DFT results

TASK run on V_O near the SiO2/4H-SiC(11-20) interface, 1.7 Å into the amorphous SiO2 from interface 2, at a site bonded to 2 Si (remark: one site in one model; one charge is only metastable; the same calculation in HSE06 missed its lab check) finished: (0/-1) charge transition level above the VBM of 4H-SiC = 3.28 eV
HISS run on an O vacancy near the interface of Al2O3 on 4H-SiC(0001), 3.4 Å into the amorphous Al2O3 from interface 1, the Si face, (0001), of 4H-SiC against Al2O3, at a site bonded to 3 Al (remark: one site in one model; a metastable level in HSE06; includes a wider rearrangement of the stack; not converged with the cell's size; the same calculation in HSE06 missed its lab check) finished: (+1/0) charge transition level above the VBM of 4H-SiC = 1.34 eV